Computed values

r²SCANh, of the electrons alone, at long wavelengths predicts that Zn2P2S [I-4m2, #119] has a birefringence Δn of 0.077 and a refractive index of 2.565.

HSE06, of the electrons alone, at long wavelengths predicts that CuAlAs4 [Pc, #7] has a birefringence Δn of 0.126 and a refractive index of 3.280.